[r2SCAN molecular dynamics] reconstructed, initially unterminated m-HfO2(001) with 2 F substituting for each O (11.4 per nm²), recoil ejection of HfF4 from the surface, kick along the outward normal to the group HfF4 as a whole with ligands that it shared with its neighbours, which has 2 Hf-O, 1 Hf-F and 4 F-Hf bonds to the surface and whose Hf lies 1.22 Å below the highest atom, 1.06 nm² cell at 0 K, one trajectory after a recoil of 19.1 eV (remark: may be off, as the trajectory didn't conserve energy well): magnetic moment within the HfF4's atomic spheres (at 363.11 fs) = 0.00 μB, magnetic moment within the HfF4's atomic spheres (at 410.8 fs) = 0.00 μB, magnetic moment within the HfF4's atomic spheres (at 456.25 fs) = 0.00 μB